Simulation summary

Compound, Space group, Case, Functional, "Average N–Si bond length (4 bonds of the defect N, 64-site supercell, single k-point) [Å]"
diamond cubic Si, Fd-3m, "point defect N_{Si}, q = +1, point group T_d", RPBE at r2SCAN's lattice, 2.046